Computed values

Task: estimate the HSE06 on r2SCAN geometries result for an O atom (bonded to 1 In and 2 Ga; 2.58 Å from the defect) at an O vacancy (charge 0; the missing O was bonded to 1 In, 2 Ga and 1 Zn; nearest metals Ga at 1.5 Å, Zn at 1.7 Å, Ga at 2.4 Å, In at 2.5 Å and In at 3.5 Å) in a-InGaZnO₄ (cooling rate 270 K/ps) (remark: such values missed their lab check; a learned potential made the glass).
Answer: C_Q(¹⁷O) 5.59 MHz